Computed values

| Formula | Space group | System | Theory | Result |
|---|---|---|---|---|
| YTiHfIr2 | I-4m2 | - | r2SCAN | DOS near E$_F$ (about ±0.2 eV) 0.874 states/eV per atom; direction-averaged Drude plasma frequency 3.027 eV; basal-plane Drude plasma energy ħω_p 3.001 eV; ħω_p,c 3.078 eV; orientationally averaged ρλ figure of merit 16.68 10⁻¹⁶ Ω m²; resistivity–mean free path product in the basal plane 16.65 10⁻¹⁶ Ω m² |
| AlSeZr | P4/nmm | - | HSE06 | DOS near E$_F$ (about ±0.2 eV) 0.299 states/eV per atom |
| cubic zirconium monocarbide | - | (110) in-plane biaxial strain of +3% | r2SCAN | DOS near E$_F$ (about ±0.2 eV) 0.135 states/eV per atom; energy difference ΔE with respect to the unstrained lattice 35.67 meV/atom; avg. in-plane stress (+ = tension) 13.84 GPa |
| NiSiSr | P4/nmm | (001) in-plane biaxial strain of -0.5% | r2SCAN | DOS near E$_F$ (about ±0.2 eV) 0.563 states/eV per atom; energy difference ΔE with respect to the unstrained lattice 0.316 meV/atom; avg. in-plane stress (+ = tension) -0.520 GPa |